Relaxed structures from a DFT study of Se on Si's site near the interface of pseudomorphic Si0.75Ge0.25 on Si(001)

They can include metastable forms and reference structures, such as a clean host or a free molecule. Learned potentials proposed many of the starting structures, and made any amorphous part.

A periodic cell (Ge60SeSi419, charge +2), relaxed in HSE06:
480
Lattice="12.174 12.174 0 -12.174 12.174 0 0 0 32.9198" pbc="T T T"
Si -0.611 1.855 0.688
Ge -1.831 5.474 0.711
Si 1.829 6.684 0.705
Si -6.705 7.927 0.703
Si 5.468 7.927 0.702
Ge -3.054 9.135 0.71
Ge 9.12 9.136 0.71
Ge 0.63 10.308 0.686
Si -7.904 11.565 0.712
Si 4.269 11.566 0.712
Si -4.26 12.773 0.683
Si 7.914 12.774 0.683
Si -0.61 14.029 0.689
Si -9.137 15.205 0.707
Si 3.037 15.205 0.708
Si -5.495 16.462 0.684
Si 6.679 16.462 0.685
Ge -1.83 17.649 0.711
Si 1.83 18.857 0.705
Ge 0.63 22.481 0.687
Si -6.068 6.111 2.05
Si 6.107 6.111 2.048
Ge 0.013 0.025 2.083
Si -1.206 3.632 2.102
Si 2.405 4.849 2.055
Si -2.423 7.31 2.116
Si 1.231 8.478 2.104
Si -7.317 9.739 2.084
Si 4.856 9.739 2.083
Si -3.704 10.98 2.084
Si 8.47 10.98 2.083
Ge 0.013 12.2 2.083
Si -8.515 13.389 2.075
Si 3.659 13.39 2.077
Ge -4.864 14.618 2.077
Ge 7.31 14.618 2.079
Si -1.204 15.807 2.102
Si 2.405 17.023 2.056
Si -2.421 19.485 2.117
Si 1.231 20.652 2.105
Ge 4.248 5.497 3.431
Si -4.263 6.711 3.432
Ge 4.248 17.671 3.434
Si -4.263 18.885 3.431
Si -3.011 3.028 3.475
Si 0.602 4.276 3.455
Si -0.592 7.894 3.472
Si -9.134 9.136 3.462
Si 3.039 9.138 3.461
Si -5.504 10.353 3.458
Si 6.669 10.355 3.456
Ge -1.869 11.57 3.493
Ge 10.305 11.57 3.494
Si -10.309 12.784 3.463
Si 1.864 12.786 3.464
Si -6.705 13.969 3.456
Si 5.469 13.971 3.458
Si -3.009 15.202 3.473
Si 0.603 16.45 3.457
Si -0.591 20.068 3.474
Ge -3.642 4.879 4.85
Si 3.609 7.32 4.833
Si -4.879 8.516 4.785
Si 7.297 8.518 4.781
Si -1.2 9.709 4.823
Si -9.706 10.975 4.819
Si 2.468 10.976 4.819
Si -6.086 12.177 4.835
Si 6.089 12.178 4.835
Ge -3.639 17.053 4.847
Si 3.61 19.493 4.837
Si -1.198 21.884 4.824
Ge 1.208 2.434 4.864
Si 0.003 6.077 4.851
Si -2.454 13.419 4.892
Si 9.719 13.418 4.894
Ge 1.209 14.61 4.868
Ge -7.305 15.799 4.87
Ge 4.869 15.8 4.873
Si 0.006 18.252 4.854
Si -1.79 5.465 6.248
Si 1.821 6.683 6.217
Ge -6.694 7.882 6.2
Ge 5.48 7.885 6.195
Ge -3.038 9.077 6.199
Ge 0.62 10.372 6.217
Si -7.912 11.615 6.195
Si 4.261 11.621 6.195
Si -4.287 12.814 6.218
Si 7.884 12.815 6.222
Si -1.79 17.637 6.249
Si 1.823 18.856 6.222
Ge -3.038 21.252 6.197
Ge 0.622 22.544 6.221
Si -0.641 1.826 6.269
Si 3.03 3.047 6.279
Si -0.642 14.001 6.271
Si 3.029 15.225 6.283
Si -5.465 16.424 6.256
Si 6.707 16.426 6.261
Si -0.002 0.031 7.642
Si -1.219 3.65 7.635
Si 2.425 4.877 7.612
Si -2.453 7.244 7.617
Si 1.206 8.498 7.573
Ge -7.293 9.786 7.594
Ge 4.885 9.789 7.59
Ge -3.634 10.975 7.608
Ge 8.542 10.974 7.61
Si 0 12.204 7.641
Si -8.52 13.398 7.613
Si 3.657 13.401 7.617
Si -4.869 14.614 7.614
Si 7.303 14.614 7.618
Si -1.215 15.826 7.639
Si 2.429 17.053 7.622
Si -6.091 18.226 7.613
Si 6.079 18.224 7.623
Si -2.449 19.421 7.613
Si 1.209 20.672 7.578
Si 0.614 4.267 8.993
Si 4.261 5.443 8.97
Si -4.272 6.647 8.972
Ge -0.619 7.921 8.999
Ge 3.001 9.157 8.987
Si -5.462 10.352 8.996
Si 6.708 10.359 8.999
Si -1.797 11.575 9.02
Si 10.377 11.575 9.023
Si -10.337 12.802 8.988
Si 1.834 12.808 8.986
Si -6.695 14.019 8.97
Si 5.476 14.032 8.977
Si -3.049 15.199 8.994
Si 9.125 15.205 8.994
Si 0.615 16.44 8.999
Si 4.261 17.617 8.988
Si -4.27 18.818 8.965
Ge -0.618 20.088 9
Ge 3.006 21.315 8.997
Si -3.694 4.842 10.35
Si -3.677 17.023 10.347
Si 1.241 2.454 10.351
Si 0.015 6.069 10.377
Ge 3.659 7.269 10.381
Ge -4.862 8.501 10.375
Ge 7.331 8.501 10.369
Si -1.226 9.764 10.41
Si -9.803 10.983 10.371
Si 2.374 10.991 10.371
Ge -6.056 12.198 10.374
Ge 6.121 12.206 10.375
Si -2.439 13.385 10.366
Si 9.729 13.386 10.363
Si 1.258 14.629 10.357
Si -7.308 15.819 10.358
Si 4.867 15.819 10.382
Si 0.031 18.25 10.381
Ge 3.658 19.441 10.408
Si -1.22 21.936 10.408
Ge -0.585 1.788 11.745
Ge -1.863 5.516 11.733
Ge -0.578 13.968 11.742
Si -9.11 15.198 11.741
Si -5.484 16.393 11.733
Ge -1.847 17.678 11.735
Si 1.806 6.711 11.773
Si -6.676 7.869 11.795
Si 5.477 7.907 11.776
Si -3.041 9.163 11.777
Si 9.139 9.167 11.782
Si 0.603 10.352 11.763
Ge -7.952 11.566 11.755
Ge 4.218 11.592 11.755
Si -4.218 12.794 11.782
Si 7.954 12.808 11.789
Si 3.046 15.231 11.759
Si 6.686 16.432 11.754
Si 1.81 18.844 11.795
Si 0.606 22.511 11.769
Si 2.325 4.825 13.066
Si -2.489 7.341 13.14
Si 1.217 8.534 13.126
Si -8.577 13.394 13.148
Si -4.83 14.62 13.128
Si 7.327 14.633 13.126
Si -5.96 18.277 13.071
Si -2.473 19.512 13.129
Si 1.235 20.693 13.123
Ge -1.223 3.659 13.161
Ge -7.299 9.706 13.187
Ge 4.892 9.736 13.186
Si -3.645 10.97 13.157
Si 8.534 10.978 13.153
Si 0.011 12.135 13.167
Si 3.614 13.421 13.151
Ge -1.207 15.83 13.176
Si 2.451 17.038 13.151
Si 6.093 18.235 13.161
Si 0.006 24.3 13.162
Si -3.08 3.079 14.546
Se 4.263 5.478 14.532
Si -4.276 6.706 14.531
Ge -0.637 7.956 14.512
Si 3.012 9.128 14.522
Si -1.821 11.556 14.519
Si 10.353 11.556 14.524
Si -10.353 12.73 14.522
Si 1.831 12.744 14.518
Ge -6.69 13.979 14.494
Ge 5.481 14.011 14.529
Si -3.067 15.241 14.542
Si 0.656 16.427 14.527
Si 4.263 17.652 14.53
Ge -0.622 20.115 14.519
Si 0.622 4.249 14.563
Si -5.445 10.359 14.55
Si 6.741 10.374 14.556
Si -4.245 18.885 14.565
Si 3.013 21.272 14.556
Ge 1.219 2.392 15.924
Si -3.667 4.894 15.912
Ge -0.006 6.087 15.934
Si -4.865 8.527 15.909
Si 7.324 8.545 15.908
Si -1.236 9.778 15.933
Si -9.745 10.931 15.908
Si 2.431 10.945 15.918
Si -6.089 12.145 15.94
Si 6.086 12.162 15.93
Ge -2.451 13.391 15.918
Ge 9.714 13.396 15.913
Ge 1.235 14.586 15.926
Si 4.872 15.859 15.927
Si -3.64 17.053 15.912
Ge 0.026 18.241 15.934
Si 3.658 19.465 15.911
Si -1.228 21.946 15.928
Si 3.619 7.409 16
Si -7.261 15.74 16.01
Si -0.629 1.824 17.33
Si 3.038 3.051 17.325
Si -1.862 5.465 17.308
Si 1.83 6.68 17.334
Si -6.693 7.918 17.269
Si 5.522 7.922 17.29
Si -3.05 9.131 17.284
Si 0.601 10.361 17.281
Si -7.927 11.548 17.276
Si 4.255 11.561 17.276
Si -4.291 12.767 17.31
Si 7.879 12.773 17.314
Si -0.613 14.002 17.322
Si 3.08 15.228 17.306
Si -5.445 16.472 17.303
Si 6.695 16.451 17.285
Si -1.837 17.642 17.307
Si 1.867 18.875 17.315
Si -3.035 21.308 17.292
Si 0.605 22.528 17.285
Si -6.087 6.099 18.646
Si -7.307 9.732 18.645
Si 4.858 9.747 18.649
Si 1.223 20.703 18.649
Si -1.231 3.654 18.67
Si 2.445 4.869 18.692
Si 6.088 6.099 18.671
Si -2.44 7.309 18.651
Si 1.222 8.546 18.655
Si -3.661 10.946 18.66
Si 8.515 10.952 18.658
Si 0 12.174 18.663
Si -8.504 13.376 18.653
Si 3.661 13.389 18.651
Si -4.879 14.604 18.654
Si 7.295 14.619 18.65
Si -1.223 15.825 18.669
Si 2.446 17.042 18.667
Si -2.431 19.48 18.651
Si -0.002 24.341 18.661
Si 0.598 4.262 20.026
Si 4.27 5.483 20.037
Si -4.265 6.701 20.013
Si -0.609 7.91 20.007
Si -9.13 9.135 20.013
Si 3.045 9.136 20.02
Si -5.487 10.342 20.015
Si 6.693 10.341 20.016
Si -1.831 11.56 20.014
Si 10.343 11.56 20.018
Si -10.348 12.788 20.011
Si 1.831 12.787 20.011
Si -6.696 14 20.023
Si 5.479 14.001 20.017
Si -3.05 15.218 20.019
Si 9.118 15.214 20.022
Si 0.611 16.439 20.017
Si 4.27 17.657 20.019
Si -4.251 18.879 20.021
Si -0.602 20.088 20.01
Si 1.216 2.434 21.377
Si -3.658 4.873 21.373
Si -0.001 6.093 21.378
Si 3.651 7.312 21.384
Si -4.874 8.521 21.378
Si 7.301 8.523 21.382
Si -1.217 9.737 21.372
Si -9.734 10.961 21.372
Si 2.437 10.965 21.377
Si -6.085 12.17 21.377
Si 6.086 12.173 21.373
Si -2.441 13.386 21.374
Si 9.734 13.388 21.376
Si 1.217 14.611 21.373
Si -7.302 15.824 21.386
Si 4.87 15.828 21.376
Si -3.655 17.044 21.377
Si 0.002 18.264 21.375
Si 3.652 19.482 21.375
Si -1.217 21.91 21.373
Si -0.613 1.825 22.733
Si 3.04 3.046 22.738
Si -1.83 5.479 22.732
Si 1.823 6.699 22.739
Si -6.698 7.913 22.737
Si 5.478 7.915 22.742
Si -3.044 9.128 22.733
Si 9.132 9.131 22.737
Si 0.608 10.35 22.732
Si -7.913 11.569 22.736
Si 4.262 11.569 22.736
Si -4.261 12.779 22.737
Si 7.912 12.777 22.735
Si -0.611 14.001 22.729
Si 3.042 15.222 22.733
Si -5.476 16.435 22.741
Si 6.695 16.434 22.737
Si -1.825 17.654 22.732
Si 1.827 18.874 22.734
Si 0.609 22.525 22.73
Si -0.001 0.001 24.093
Si -1.219 3.653 24.092
Si 2.432 4.872 24.096
Si -6.089 6.087 24.095
Si 6.086 6.087 24.098
Si -2.436 7.303 24.094
Si 1.215 8.527 24.095
Si -7.304 9.741 24.093
Si 4.869 9.743 24.096
Si -3.651 10.954 24.096
Si 8.522 10.956 24.097
Si -0.003 12.176 24.091
Si -8.523 13.393 24.095
Si 3.65 13.396 24.092
Si -4.868 14.605 24.096
Si 7.304 14.606 24.092
Si -1.218 15.826 24.092
Si 2.433 17.046 24.092
Si -2.435 19.477 24.094
Si 1.218 20.7 24.092
Si 0.606 4.263 25.453
Si 4.259 5.479 25.454
Si -4.261 6.693 25.453
Si -0.611 7.914 25.453
Si -9.131 9.134 25.451
Si 3.042 9.135 25.452
Si -5.479 10.347 25.453
Si 6.695 10.348 25.455
Si -1.826 11.567 25.455
Si 10.348 11.567 25.455
Si -10.35 12.786 25.452
Si 1.823 12.787 25.45
Si -6.696 14 25.453
Si 5.477 14 25.451
Si -3.043 15.216 25.453
Si 9.129 15.215 25.452
Si 0.608 16.438 25.451
Si 4.259 17.652 25.452
Si -4.259 18.868 25.454
Si -0.609 20.089 25.452
Si 1.216 2.438 26.813
Si -3.656 4.865 26.811
Si -0.003 6.088 26.814
Si 3.65 7.307 26.808
Si -4.868 8.52 26.811
Si 7.306 8.521 26.812
Si -1.218 9.74 26.813
Si -9.739 10.96 26.81
Si 2.433 10.962 26.81
Si -6.089 12.173 26.811
Si 6.084 12.174 26.812
Si -2.434 13.392 26.816
Si 9.739 13.393 26.816
Si 1.216 14.613 26.811
Si -7.305 15.825 26.811
Si 4.868 15.826 26.809
Si -3.655 17.04 26.813
Si -0.002 18.263 26.812
Si 3.651 19.48 26.807
Si -1.217 21.914 26.813
Si -0.608 1.83 28.175
Si 3.045 3.046 28.171
Si -1.83 5.474 28.17
Si 1.826 6.699 28.169
Si -6.696 7.91 28.164
Si 5.478 7.91 28.165
Si -3.045 9.133 28.172
Si 9.13 9.133 28.172
Si 0.61 10.35 28.169
Si -7.915 11.567 28.172
Si 4.258 11.568 28.172
Si -4.265 12.783 28.171
Si 7.909 12.783 28.171
Si -0.607 14.004 28.174
Si 3.045 15.22 28.17
Si -5.482 16.432 28.172
Si 6.691 16.431 28.171
Si -1.829 17.649 28.17
Si 1.827 18.873 28.168
Si 0.611 22.524 28.169
Si -1.219 3.654 29.538
Si 2.436 4.874 29.527
Si 6.078 6.084 29.527
Si -2.442 7.301 29.525
Si 1.221 8.526 29.529
Si -7.302 9.735 29.521
Si 4.871 9.736 29.521
Si -3.654 10.96 29.532
Si 8.52 10.96 29.532
Si -12.169 12.176 29.528
Si 0.005 12.176 29.528
Si -8.522 13.395 29.533
Si 3.652 13.396 29.533
Si -4.876 14.605 29.533
Si 7.298 14.606 29.533
Si -1.218 15.828 29.538
Si 2.436 17.048 29.527
Si 6.078 18.258 29.527
Si -2.441 19.475 29.525
Si 1.221 20.699 29.528
Si 0.616 4.265 30.89
Si 4.255 5.48 30.897
Si -4.273 6.697 30.881
Si -0.611 7.908 30.875
Si -9.12 9.125 30.887
Si 3.054 9.126 30.887
Si -5.484 10.35 30.886
Si 6.69 10.35 30.886
Si -1.823 11.574 30.884
Si 10.351 11.574 30.884
Si -10.346 12.783 30.892
Si 1.828 12.784 30.892
Si -6.7 14.001 30.901
Si 5.473 14.002 30.901
Si -3.05 15.214 30.891
Si 9.123 15.213 30.891
Si 0.616 16.439 30.89
Si 4.255 17.654 30.897
Si -4.272 18.871 30.881
Si -0.61 20.082 30.875
Si -3.681 4.867 32.234
Si 0.019 6.098 32.242
Si -4.901 8.515 32.238
Si 7.273 8.515 32.238
Si -1.222 9.735 32.216
Si -9.699 10.96 32.237
Si 2.475 10.961 32.236
Si -3.68 17.041 32.234
Si 0.02 18.272 32.242
Si -1.221 21.909 32.216
Si 1.22 2.438 32.251
Si 3.649 7.304 32.263
Si -6.088 12.171 32.255
Si 6.085 12.171 32.256
Si -2.431 13.393 32.256
Si 9.742 13.393 32.256
Si 1.22 14.612 32.252
Si -7.318 15.828 32.261
Si 4.855 15.828 32.261
Si 3.649 19.478 32.264

A periodic cell (Ge60SeSi419, charge +1, net moment 1 μB), relaxed in HSE06:
480
Lattice="12.174 12.174 0 -12.174 12.174 0 0 0 32.9198" pbc="T T T"
Si -0.611 1.855 0.689
Ge -1.831 5.475 0.711
Si 1.83 6.683 0.705
Si -6.705 7.926 0.703
Si 5.469 7.927 0.703
Ge -3.054 9.135 0.71
Ge 9.12 9.135 0.711
Ge 0.63 10.307 0.687
Si -7.904 11.565 0.712
Si 4.27 11.565 0.712
Si -4.259 12.773 0.683
Si 7.914 12.773 0.683
Si -0.61 14.029 0.689
Si -9.137 15.205 0.707
Si 3.037 15.205 0.708
Si -5.495 16.462 0.685
Si 6.679 16.462 0.686
Ge -1.83 17.648 0.711
Si 1.83 18.857 0.705
Ge 0.63 22.481 0.687
Si 6.107 6.11 2.049
Ge 0.013 0.025 2.084
Si -1.205 3.632 2.102
Si 2.405 4.849 2.056
Si -6.068 6.11 2.05
Si -2.423 7.309 2.117
Si 1.231 8.478 2.105
Si -7.318 9.738 2.083
Si 4.857 9.739 2.083
Si -3.704 10.979 2.084
Si 8.47 10.98 2.084
Ge 0.014 12.199 2.083
Si -8.515 13.389 2.076
Si 3.66 13.389 2.076
Ge -4.864 14.618 2.078
Ge 7.31 14.618 2.079
Si -1.204 15.806 2.102
Si 2.406 17.023 2.057
Si -2.422 19.483 2.116
Si 1.231 20.651 2.105
Ge 4.249 5.496 3.433
Si -4.263 6.71 3.433
Ge 4.249 17.67 3.435
Si -4.263 18.884 3.432
Si -3.01 3.029 3.474
Si 0.603 4.275 3.456
Si -0.592 7.893 3.473
Si -9.134 9.135 3.463
Si 3.04 9.137 3.462
Si -5.505 10.353 3.457
Si 6.669 10.354 3.458
Ge -1.869 11.569 3.493
Ge 10.305 11.569 3.494
Si -10.309 12.784 3.464
Si 1.866 12.785 3.463
Si -6.705 13.969 3.457
Si 5.469 13.97 3.458
Si -3.009 15.202 3.474
Si 0.603 16.449 3.457
Si -0.592 20.066 3.473
Si 3.61 7.319 4.835
Si -4.881 8.516 4.784
Si 7.296 8.517 4.783
Si -1.2 9.708 4.824
Si -9.707 10.974 4.819
Si 2.468 10.975 4.819
Si -6.086 12.176 4.835
Si 6.089 12.177 4.836
Ge -3.64 17.053 4.849
Si 3.61 19.493 4.838
Si -1.2 21.881 4.823
Ge 1.208 2.434 4.866
Ge -3.642 4.878 4.851
Si 0.004 6.076 4.853
Si -2.453 13.418 4.892
Si 9.72 13.419 4.892
Ge 1.211 14.608 4.866
Ge -7.305 15.799 4.872
Ge 4.869 15.799 4.875
Si 0.006 18.251 4.854
Si -1.79 5.464 6.25
Si 1.822 6.682 6.219
Ge -6.694 7.882 6.202
Ge 5.48 7.884 6.199
Ge -3.04 9.078 6.197
Ge 0.62 10.37 6.218
Si -7.912 11.615 6.196
Si 4.261 11.62 6.196
Si -4.287 12.813 6.218
Si 7.886 12.818 6.22
Si -1.789 17.637 6.25
Si 1.822 18.855 6.223
Ge -3.038 21.252 6.199
Ge 0.62 22.54 6.218
Si -0.641 1.825 6.27
Si 3.03 3.047 6.281
Si -0.638 13.998 6.268
Si 3.03 15.223 6.285
Si -5.465 16.424 6.258
Si 6.708 16.426 6.263
Si -0.003 0.025 7.639
Si -1.217 3.65 7.637
Si 2.427 4.877 7.617
Si -2.456 7.245 7.614
Si 1.206 8.497 7.575
Ge -7.292 9.785 7.596
Ge 4.884 9.788 7.592
Ge -3.633 10.975 7.61
Ge 8.543 10.977 7.608
Si 0.001 12.203 7.642
Si -8.519 13.396 7.614
Si 3.657 13.399 7.619
Si -4.868 14.612 7.614
Si 7.304 14.614 7.62
Si -1.211 15.823 7.635
Si 2.429 17.051 7.623
Si -6.092 18.225 7.618
Si 6.079 18.224 7.624
Si -2.45 19.419 7.616
Si 1.208 20.67 7.579
Si 0.615 4.266 8.997
Si 4.262 5.442 8.978
Si -4.271 6.646 8.973
Ge -0.623 7.919 8.996
Ge 3.003 9.151 8.991
Si -5.462 10.353 8.998
Si 6.712 10.361 8.995
Si -1.796 11.574 9.022
Si 10.377 11.575 9.024
Si -10.341 12.797 8.981
Si 1.834 12.806 8.988
Si -6.695 14.022 8.971
Si 5.476 14.03 8.979
Si -3.043 15.198 8.988
Si 9.125 15.204 8.996
Si 0.615 16.439 9
Si 4.262 17.617 8.988
Si -4.271 18.818 8.969
Ge -0.619 20.088 9.002
Ge 3.005 21.315 8.998
Si 1.245 2.447 10.347
Si -3.676 17.015 10.342
Si -3.691 4.842 10.353
Si 0.017 6.074 10.376
Ge 3.659 7.269 10.392
Ge -4.86 8.501 10.376
Ge 7.326 8.506 10.367
Si -1.223 9.762 10.411
Si -9.802 10.984 10.371
Si 2.375 10.988 10.373
Ge -6.056 12.2 10.375
Ge 6.12 12.204 10.377
Si -2.439 13.385 10.365
Si 9.731 13.386 10.366
Si 1.257 14.628 10.358
Si -7.306 15.815 10.366
Si 4.866 15.819 10.382
Si 0.029 18.249 10.384
Ge 3.659 19.44 10.409
Si -1.221 21.935 10.411
Ge -0.583 1.792 11.746
Ge -1.859 5.512 11.736
Ge -0.58 13.968 11.744
Si -9.121 15.199 11.736
Si -5.475 16.399 11.729
Ge -1.852 17.679 11.736
Si 1.8 6.699 11.772
Si -6.675 7.87 11.797
Si 5.49 7.897 11.777
Si -3.039 9.162 11.779
Si 9.137 9.164 11.782
Si 0.605 10.346 11.767
Ge -7.953 11.57 11.758
Ge 4.219 11.585 11.76
Si -4.218 12.797 11.784
Si 7.953 12.805 11.79
Si 3.045 15.23 11.76
Si 6.686 16.431 11.754
Si 1.81 18.844 11.795
Si 0.607 22.513 11.77
Si 2.309 4.814 13.045
Si -2.484 7.339 13.142
Si 1.228 8.529 13.126
Si -8.573 13.402 13.146
Si -4.837 14.623 13.126
Si 7.32 14.629 13.127
Si -5.937 18.274 13.055
Si -2.471 19.514 13.137
Si 1.242 20.697 13.124
Ge -1.229 3.656 13.171
Ge -7.295 9.708 13.187
Ge 4.887 9.723 13.186
Si -3.644 10.97 13.156
Si 8.532 10.975 13.155
Si 0.01 12.133 13.166
Si 3.609 13.418 13.151
Ge -1.211 15.831 13.177
Si 2.45 17.037 13.152
Si 6.094 18.234 13.161
Si 0.007 24.303 13.163
Si 0.624 4.249 14.548
Se 4.263 5.481 14.534
Si -4.273 6.704 14.532
Ge -0.629 7.951 14.514
Si 3.014 9.119 14.538
Si -1.821 11.555 14.519
Si 10.353 11.556 14.523
Si -10.351 12.736 14.521
Si 1.827 12.747 14.52
Ge -6.693 13.988 14.503
Ge 5.475 14.007 14.529
Si -3.073 15.244 14.542
Si 9.084 15.248 14.545
Si 0.652 16.43 14.527
Si 4.263 17.651 14.531
Ge -0.615 20.121 14.516
Si -5.442 10.358 14.552
Si 6.737 10.366 14.556
Si -4.244 18.883 14.553
Si 3.018 21.276 14.556
Ge 1.222 2.402 15.924
Si -3.667 4.892 15.912
Ge 0.004 6.079 15.935
Si -4.863 8.525 15.908
Si 7.321 8.535 15.909
Si -1.233 9.775 15.931
Si -9.744 10.936 15.906
Si 2.43 10.943 15.911
Si -6.09 12.149 15.932
Si 6.085 12.157 15.929
Ge -2.453 13.392 15.916
Ge 9.713 13.395 15.914
Ge 1.232 14.59 15.925
Si 4.872 15.857 15.926
Si -3.647 17.058 15.913
Ge 0.024 18.246 15.933
Si 3.658 19.467 15.911
Si -1.228 21.947 15.928
Si 3.615 7.422 16.029
Si -7.261 15.745 16.018
Si -0.626 1.826 17.326
Si 3.046 3.052 17.323
Si -1.859 5.466 17.305
Si 1.831 6.691 17.341
Si -6.692 7.92 17.269
Si 5.515 7.929 17.295
Si -3.048 9.132 17.283
Si 9.135 9.133 17.289
Si 0.604 10.358 17.28
Si -7.926 11.554 17.274
Si 4.254 11.556 17.275
Si -4.294 12.771 17.308
Si 7.878 12.771 17.312
Si -0.615 14.002 17.321
Si 3.079 15.228 17.306
Si -5.449 16.467 17.303
Si 6.695 16.451 17.284
Si -1.841 17.641 17.305
Si 1.867 18.876 17.314
Si 0.606 22.531 17.283
Si -6.088 6.099 18.646
Si -7.308 9.736 18.642
Si 3.662 13.387 18.648
Si 7.295 14.618 18.649
Si -2.433 19.481 18.65
Si 1.223 20.705 18.648
Si -1.23 3.655 18.668
Si 2.441 4.869 18.686
Si 6.091 6.101 18.665
Si -2.439 7.31 18.65
Si 1.214 8.542 18.659
Si 4.866 9.747 18.653
Si -3.662 10.949 18.657
Si 8.514 10.95 18.659
Si -0.001 12.172 18.66
Si 12.172 12.17 18.661
Si -8.511 13.38 18.652
Si -4.875 14.61 18.655
Si -1.224 15.826 18.668
Si 2.446 17.043 18.666
Si 0.599 4.263 20.025
Si 4.269 5.484 20.03
Si -4.265 6.702 20.012
Si -0.615 7.915 20.013
Si -9.13 9.137 20.012
Si 3.044 9.135 20.016
Si -5.487 10.344 20.013
Si 6.694 10.348 20.022
Si -1.831 11.561 20.012
Si 10.343 11.561 20.016
Si -10.348 12.786 20.014
Si 1.831 12.786 20.01
Si -6.696 14.003 20.018
Si 5.479 14.001 20.016
Si -3.048 15.216 20.022
Si 9.119 15.215 20.02
Si 0.61 16.439 20.016
Si 4.269 17.658 20.019
Si -4.254 18.879 20.02
Si -0.603 20.088 20.008
Si 1.216 2.435 21.376
Si -3.658 4.873 21.372
Si -0.003 6.094 21.378
Si 3.651 7.311 21.38
Si -4.875 8.523 21.376
Si 7.302 8.524 21.381
Si -1.223 9.74 21.376
Si -9.736 10.961 21.374
Si 2.437 10.963 21.374
Si -6.086 12.173 21.373
Si 6.089 12.177 21.377
Si -2.438 13.387 21.375
Si 9.735 13.389 21.375
Si 1.218 14.61 21.371
Si -7.303 15.826 21.382
Si 4.871 15.828 21.375
Si -3.654 17.045 21.376
Si 0.002 18.265 21.373
Si 3.652 19.484 21.373
Si -1.218 21.91 21.372
Si -0.612 1.826 22.733
Si 3.04 3.047 22.735
Si -1.831 5.48 22.732
Si 1.824 6.7 22.736
Si -6.698 7.915 22.736
Si 5.478 7.915 22.739
Si -3.048 9.131 22.736
Si 9.132 9.131 22.736
Si 0.607 10.35 22.73
Si -7.913 11.57 22.734
Si 4.262 11.57 22.735
Si -4.261 12.78 22.735
Si 7.914 12.781 22.738
Si -0.609 14 22.731
Si 3.042 15.222 22.732
Si -5.477 16.436 22.739
Si 6.695 16.435 22.736
Si -1.825 17.654 22.732
Si 1.826 18.874 22.733
Si 0.608 22.524 22.731
Si -0.002 0.001 24.092
Si -1.22 3.654 24.091
Si 2.432 4.873 24.094
Si -6.089 6.088 24.093
Si 6.086 6.088 24.096
Si -2.437 7.304 24.093
Si 1.215 8.527 24.093
Si -7.305 9.742 24.092
Si 4.869 9.743 24.094
Si -3.653 10.956 24.097
Si 8.523 10.956 24.097
Si -0.002 12.176 24.092
Si -8.523 13.395 24.093
Si 3.651 13.396 24.092
Si -4.869 14.607 24.094
Si 7.305 14.609 24.094
Si -1.218 15.827 24.091
Si 2.433 17.047 24.091
Si -2.435 19.477 24.093
Si 1.216 20.699 24.092
Si -3.044 3.043 25.453
Si 0.606 4.264 25.452
Si 4.259 5.479 25.453
Si -4.262 6.694 25.453
Si -0.611 7.915 25.452
Si -9.132 9.135 25.45
Si 3.042 9.135 25.451
Si -5.481 10.348 25.454
Si 6.695 10.348 25.454
Si -1.826 11.567 25.454
Si 10.348 11.567 25.456
Si -10.35 12.786 25.451
Si 1.824 12.787 25.451
Si -6.697 14 25.451
Si 5.477 14.001 25.451
Si -3.043 15.216 25.452
Si 0.608 16.438 25.451
Si 4.259 17.653 25.451
Si -4.26 18.868 25.453
Si -0.61 20.089 25.453
Si 1.216 2.439 26.812
Si -3.656 4.867 26.812
Si -0.003 6.089 26.813
Si 3.65 7.307 26.807
Si -4.869 8.521 26.81
Si 7.306 8.521 26.811
Si -1.218 9.741 26.812
Si -9.74 10.961 26.809
Si 2.434 10.961 26.81
Si -6.09 12.174 26.811
Si 6.084 12.175 26.811
Si -2.435 13.393 26.815
Si 9.739 13.393 26.816
Si 1.217 14.613 26.811
Si -7.306 15.826 26.809
Si 4.868 15.826 26.809
Si -3.655 17.04 26.812
Si -0.002 18.262 26.812
Si 3.65 19.481 26.806
Si -1.217 21.914 26.813
Si -0.608 1.831 28.174
Si 3.044 3.046 28.17
Si -1.83 5.475 28.171
Si 1.826 6.699 28.169
Si -6.697 7.91 28.164
Si 5.478 7.91 28.165
Si -3.045 9.133 28.171
Si 9.13 9.133 28.172
Si 0.61 10.35 28.169
Si -7.916 11.568 28.172
Si 4.258 11.568 28.172
Si -4.265 12.783 28.17
Si 7.909 12.783 28.171
Si -0.607 14.005 28.174
Si 3.045 15.22 28.17
Si -5.482 16.432 28.171
Si 6.691 16.432 28.171
Si -1.829 17.649 28.17
Si 1.827 18.873 28.168
Si 0.611 22.524 28.169
Si -1.219 3.654 29.538
Si 2.436 4.874 29.527
Si 6.078 6.084 29.527
Si -2.441 7.301 29.525
Si 1.221 8.526 29.528
Si -7.302 9.735 29.521
Si 4.872 9.736 29.521
Si -3.654 10.96 29.531
Si 8.52 10.96 29.531
Si -12.169 12.176 29.528
Si 0.005 12.176 29.528
Si -8.523 13.396 29.533
Si 3.652 13.396 29.533
Si -4.876 14.606 29.533
Si 7.298 14.606 29.533
Si -1.218 15.828 29.538
Si 2.436 17.048 29.527
Si 6.078 18.258 29.527
Si -2.441 19.475 29.525
Si 1.221 20.699 29.528
Si 0.616 4.265 30.89
Si 4.255 5.48 30.897
Si -4.273 6.697 30.881
Si -0.611 7.908 30.875
Si -9.12 9.125 30.887
Si 3.054 9.125 30.887
Si -5.484 10.35 30.886
Si 6.69 10.35 30.886
Si -1.823 11.574 30.883
Si 10.351 11.574 30.884
Si -10.346 12.784 30.892
Si 1.828 12.784 30.892
Si -6.701 14.001 30.901
Si 5.473 14.001 30.901
Si -3.05 15.213 30.89
Si 9.123 15.213 30.891
Si 0.616 16.439 30.89
Si 4.255 17.654 30.897
Si -4.272 18.87 30.881
Si -0.61 20.082 30.875
Si -3.681 4.867 32.234
Si 0.019 6.098 32.242
Si -4.901 8.515 32.239
Si 7.274 8.515 32.238
Si -1.221 9.735 32.216
Si -9.699 10.96 32.237
Si 2.475 10.961 32.237
Si -3.68 17.04 32.234
Si 0.02 18.272 32.242
Si -1.221 21.909 32.216
Si 1.22 2.438 32.252
Si 3.649 7.304 32.264
Si -6.088 12.171 32.255
Si 6.086 12.171 32.255
Si -2.431 13.392 32.256
Si 9.742 13.392 32.256
Si 1.22 14.612 32.252
Si -7.318 15.828 32.261
Si 4.856 15.828 32.261
Si 3.649 19.478 32.264
